Computed values

Calculations on tetragonal MoTa$_4$Te$_2$ in I4/mmm with r2SCAN+rVV10, for the best-conducting or the mean polarisation yield an E$_{pl}$ of the lowest plasmon mode (best-conducting or average polarization) of 21.10 eV.
Calculations on orthorhombic RuSc$_3$C$_4$ in Immm with r2SCAN, for the best-conducting or the mean polarisation yield an E$_{pl}$ of the lowest plasmon mode (best-conducting or average polarization) of 13.99 eV.
Calculations on orthorhombic Bi$_2$Sr in Cmcm with r2SCAN, for the best-conducting or the mean polarisation yield an E$_{pl}$ of the lowest plasmon mode (best-conducting or average polarization) of 12.48 eV.
With r2SCAN, for the best-conducting or the mean polarisation, we obtain for orthorhombic Ti$_3$CAs in Cmcm (remark: above a zero of ε1 at 1.00 eV that is too damped to count) an E$_{pl}$ of the lowest plasmon mode (best-conducting or average polarization) of 20.22 eV.